DFT results

crystal & case & theory & remark & activation energy for molecular desorption from the Arrhenius equation at 250 °C [eV] & 150 °C rate constant for desorption as the intact molecule, as log10(k/s⁻¹) & 250 °C rate constant for desorption as the intact molecule, as log10(k/s⁻¹) & 350 °C rate constant for desorption as the intact molecule, as log10(k/s⁻¹) \\
\hline
methylated amorphous SiO2 with 2.8 Si-CH3/nm² and 1.4 OH/nm² (model of SiOCH) & bis(cyclopentadienyl)ruthenium adsorbed on a full inhibitor layer of bis(dimethylamino)dimethylsilane (bound by SiMe2(NMe2)2 + H* → SiC4H12N* + C2H7N; 0.7 per nm²), 1.45 nm² periodic slab model & transition-state theory on ωB97M-V//r2SCAN+rVV10 & not checked against measurements; one patch of a glass that a learned potential made; the slab may have a lower form; with estimated vibrations & 0.58 & 9.3 & 10.7 & 11.6 \\